Computed values

We ran r²SCAN ΔSCF on r²SCAN+rVV10 geometries on a surface O atom (bonded to 2 Hf, and to Hf of the adsorbate; 2.0 Å below the adsorbate-free surface's top heavy atom) beside the adsorbed product of the step O-H* + O-HfCl3* → (O)2HfCl2* + HCl (earlier: HfCl4 binds at O-H and loses Cl as HCl) on amorphous HfO2 with 6.7 OH per nm² (coverage 0.84 per nm²) (remark: its lab check passed, but had no case like this; one small patch, and a learned potential made the glass; the product may have lower forms) and found that its EB(O 1s) (adsorbate-free surface E_vac = 0, calibrated to one experimental line) is 534.49 eV, its O 1s binding energy shift relative to the substrate peak is 0.14 eV, its ΔBE_initial(O 1s) vs. substrate peak is -0.02 eV and its final-state component of the O 1s CLS (referenced to the substrate line) is 0.16 eV.